Simulation summary

With r2SCAN+rVV10, we obtain for ordered Sn2SbTe0.5Se0.5 (space group Fmm2) an absorption of a small sphere in water (400 to 700 nm) of 10 μm²/μm³ and an absorption of a small sphere in water (700 to 1350 nm) of 2.8 μm²/μm³.

Calculations on LaNiSi (space group P6_3/mmc) with DFT (r2SCAN) yield a colour CIELAB (L*) of 74, a colour CIELAB (a*) of 0.00, a colour CIELAB (b*) of 3 and a colour CIELAB (C*) of 3.

Calculations on NH4MnPO4·H2O (space group Pmn2_1) with r2SCAN+U+rVV10 yield a formation energy of -1.46 eV per atom.

With DFT (r2SCAN), we obtain for Sr3YTi2O9 (space group P-3m1) a resistivity times mean free path along worst axis of 82.1 ×10⁻¹⁶ Ω m² and a spin polarisation of current of -100 %.

Calculations on Cu3(PO4)2 (space group P-3m1) with DFT (r2SCAN) yield a formation energy of -1.54 eV per atom. In experiments on Cu3(PO4)2 (P-1), the formation enthalpy is -2231.4 kJ/mol (298 K).

Calculations on Ag3Zn2Al (space group P4/mmm) with DFT (r2SCAN) yield a bulk modulus of 110 GPa.

With DFT (r2SCAN), we obtain for Er12Re5C15 (space group P-62m) a net moment without 4f moments of 0.67 μB per formula unit, a magnetisation without 4f moments of 0.016 T and a spin polarisation at Fermi level percent without 4f moments of 46.

Calculations on Ca5Al2 (space group R-3m) with DFT (r2SCAN) yield a resistivity times mean free path along worst axis of 127 ×10⁻¹⁶ Ω m².